According to PET-OMat-S+D3(BJ) (machine-learned potential), HfSSe (space group P-3m1, No. 164) (at 4 GPa) has a min. optical phonon freq. at Γ (imag. as negative) of 36.63 cm^-1.